Computed values

crystal	space group	case	method	remark	result	observed
chalcopyrite CdSiAs2	-	substitutional iron on the silicon site (Fe_Si), 25% Fe	r2SCAN meta-GGA	-	a 5.894 angstrom; c 11.08 angstrom; mean distance between the dopant and its 4 nearest neighbours 2.380 angstrom; relative change in volume per atom 0.480 %	-
V4SO7	Imm2	close pair	OFR2	-	average DOS within approximately ±0.4 eV of the Fermi level 0.409 states/eV per atom; spin polarization ratio near the Fermi energy 79.12 %; total spin magnetic moment of the cell 6.002 μ_B; largest local magnetic moment (spin contribution) 1.509 μ_B	-
Nb2GaC	R-3m	(11-20)-oriented surface, 7.8 Å film	HSE06 hybrid DFT	-	calculated band gap 0.00 eV	-
Au5In	P2/m	(110) surface, 11.4 Å film	HSE06 hybrid DFT	doubtful: the cells may differ in a second way, such as a distortion that only some of them made, so their differences needn't come from the stated change	average DOS within approximately ±0.2 eV of the Fermi level 0.221 states/eV per atom	-
TaRh6Pt5	Cmmm	(010) surface, 17.4 Å film	mBEEF	doubtful: it includes the strain energy of another functional's geometry	γ_surf 2.06 J/m2	-
Sr6ZnBi2	P-62m	(10-10)-oriented surface, 15.3 Å film	DFT (PBEsol)	-	γ_surf 0.46 J/m2	-
RuPdGaAl	Pmmm	substitutional zinc on the gallium site (Zn_Ga), 1 in 8	HSE06 hybrid DFT	-	average DOS within approximately ±0.4 eV of the Fermi level 0.156 states/eV per atom	-
RaPtBiO6	P312	neutral vacancy on the oxygen sublattice (V_O), 27-atom cell, from the pure elements	r2SCAN meta-GGA	-	formation energy 0.91 eV	-
Hf8Co4Sn3Sb	Cm	-	r2SCAN meta-GGA	-	cell volume per atom 19.4 Å³ per atom	-
CsRbFeH4	I-4m2	-	HSE12s	-	calculated band gap 0.00 eV	-
Ti8Al4CN3	P-3m1	substitutional oxygen on the nitrogen site (O_N) (site 2 of 2), 11.1% O	r2SCAN meta-GGA	-	a 2.997 angstrom; c 27.29 angstrom; mean distance between the dopant and its 6 nearest neighbours 2.117 angstrom; relative change in volume per atom -0.151 %	-
Cd2Hg2Mg3Zn3Se10	Pm	-	vdW-DF3-opt2	doubtful: it includes the strain energy of another functional's geometry	enthalpy of mixing ΔH_mix from the R3m end members CdHgZn3Se5 and CdHgMg3Se5 5.880 meV atom⁻¹	-
CaLaPd4Ge2	P-6m2	(11-20)-oriented surface, 4.3 Å film	r2SCAN meta-GGA	-	average DOS within approximately ±0.2 eV of the Fermi level 0.546 states/eV per atom	-
Cs2UO4	I4/mmm	(100)-oriented surface, 6.6 Å film	HSEsol	-	VBM depth below vacuum 3.98 eV	-
Rb2PbTe2	Ibam	-	HSE06 hybrid DFT	-	a 8.478 angstrom; b-axis length 14.71 angstrom; c 7.663 angstrom	-
Zr3InC	C2/m	neutral vacancy on the zirconium sublattice (V_Zr) (15-fold site), 30-atom cell	DFT (PBEsol)	-	average DOS within approximately ±0.4 eV of the Fermi level 0.692 states/eV per atom	-
InGa5Al2Sb8	P1	neutral Al vacancy (site 1 of 2), 32-atom cell, from the pure elements	r2SCAN meta-GGA	doubtful	formation energy 2.24 eV	-
RuCoGaSi	F-43m	neutral antisite gallium on the silicon sublattice (Ga_Si), 32-atom cell, from the pure elements	MACE-MPA-0 (machine-learned potential)	-	formation energy 0.29 eV	-
Pd	-	(311)-oriented surface, 5.8 Å film	MEAM (force field)	-	γ_surf 1.73 J/m2	Pd (fcc, Fm-3m): mean surface energy = 2.1 J/m²
WTi2VC4	-	(11-20) slab, about 8 Å thick, with Nb for the outermost Ti	DFT-LDA	-	electron work function 4.31 eV	-
As14In2Te19	P1	close pair	PET-MAD-S 1.6+D3(BJ) (machine-learned potential)	-	pair interaction energy E_int (negative values indicate attraction) 0.054 eV	-
Ca3Pd2Ga3Ge	P-62m	(10-10)-oriented surface, 12.6 Å film	HSE06 hybrid DFT	-	electron work function 2.77 eV	-
Hf2Ti3VN6	Pm	neutral antisite hafnium on the titanium sublattice (Hf_Ti) (site 2 of 3), 24-atom cell	PBEsol+DMFT	-	maximum PM-phase persistent d-shell moment 2.092 μ_B; largest unscreened (instantaneous) d-shell local moment 2.501 μ_B	-
Ir6NiGa5	-	(001) film, about 13 Å thick ({110} on the underlying cubic axes), with Al for the outermost Ga	DFT-LDA	doubtful	electron work function 5.29 eV	-